Compound & Space group & Theory & Median energy of the optical transitions [eV] \\
\hline
orthorhombic Th4N2Bi2SO & C222, orthorhombic & v2-sregTM & 2.255 \\
chalcopyrite MgSiAs2 & - & optB86b-vdW & 3.872 \\